r²SCAN+rVV10 gives Sb(0001) on BiOCl(001) (matlockite structure) (remark: this method failed a lab check: a work of adhesion's change between two substrates) an interfacial cleavage energy of 0.27 J/m2, a Wad (capped at 2γ_metal) of 0.27 J/m2 and an equilibrium wetting angle θeq of 96 °.
r²SCAN+rVV10 gives a film of Pt (111) on Si2N2O (110) (remark: this method failed its lab check) an interfacial cleavage energy of 1.94 J/m2, a Wad (capped at 2γ_metal) of 1.94 J/m2 and an equilibrium wetting angle θeq of 94 °.
r²SCAN+rVV10 gives Pm-3m LaMg(111) on R-3m SrSn2As2(0001) a work of separation (WoS) of 2.41 J/m2, a minimum atom–atom distance between film and substrate of 2.82 Å and a contact potential difference of -1.29 eV.
r²SCAN+rVV10 predicts that the YMg (100) [Pm-3m]/LaCuO2 (01-12) [R-3m] interface (remark: this method failed a lab check: work of separation) has a work of separation (WoS) of 1.50 J/m2.
r²SCAN+rVV10 predicts that the Cd (10-10) [P6_3/mmc]/CsPbBr3 (110) [Pm-3m] interface (remark: this method failed a lab check: work of separation) has a work of separation (WoS) of 0.31 J/m2.
r²SCAN+rVV10 predicts that the Sb2S3 (100) [Pnma]/LaAlO3 (10-14) [R-3c] interface has a work of separation (WoS) of 0.67 J/m2, a minimum atom–atom distance between film and substrate of 2.29 Å and an interface dipole potential of 0.16 eV.
r²SCAN+rVV10 gives the Nb3Si2 (110) [P4/mbm]/Sb2S3 (100) [Pnma] interface (remark: this method failed a lab check: work of separation) a work of separation (WoS) of 2.49 J/m2.
r²SCAN+rVV10 gives the Sc3InN (110) [Pm-3m]/CuGaSe2 (110) [I-42d] interface (remark: this method failed a lab check: work of separation) a work of separation (WoS) of 1.96 J/m2.
r²SCAN+rVV10 gives the Er (0001) [P6_3/mmc]/Ni2In3 (01-11) [P-3m1] interface a work of separation (WoS) of 2.73 J/m2, a minimum atom–atom distance between film and substrate of 2.62 Å and a contact potential difference of -0.89 eV.
r²SCAN+rVV10 gives the Co2FeGa (110) [Fm-3m]/CaSnO3 (10-14) [R-3] interface (remark: this method failed a lab check: work of separation) a work of separation (WoS) of 1.49 J/m2.
r²SCAN+rVV10 predicts that the NiF2 (100) [P4_2/mnm]/LaOS (201) [Cmce] interface has a work of separation (WoS) of 1.16 J/m2, a minimum atom–atom distance between film and substrate of 1.87 Å and an interface dipole potential of 1.52 eV.
r²SCAN+rVV10 predicts that the HfSiS (001) [P4/nmm]/NbRu (101) [P4/mmm] interface has a work of separation (WoS) of 1.98 J/m2, a minimum atom–atom distance between film and substrate of 2.40 Å and a contact potential difference of 0.21 eV.
r²SCAN+rVV10 gives the Ti5Si4 (100) [P4_12_12]/LaH2 (111) [Fm-3m] interface a work of separation (WoS) of 2.22 J/m2, a minimum atom–atom distance between film and substrate of 1.89 Å and a contact potential difference of 1.34 eV.
r²SCAN+rVV10 gives a film of Nb (110) on NaF (001) (remark: this method failed a lab check: a work of adhesion's change between two substrates) an interfacial cleavage energy of 0.41 J/m2, a Wad (capped at 2γ_metal) of 0.41 J/m2 and an equilibrium wetting angle θeq of 147 °.
r²SCAN+rVV10 predicts that the AgI (100) [F-43m]/CdTe (100) [F-43m] interface, coincidence cell 2 has an interfacial separation energy per unit area of 0.99 J/m2, a d_min across the interface of 2.72 Å and an interface dipole energy of 0.36 eV.
r²SCAN+rVV10 gives the LaSn3 (110) [Pm-3m]/ZrS2 (0001) [P-3m1] interface (remark: this method failed a lab check: work of separation) a work of separation (WoS) of 0.90 J/m2.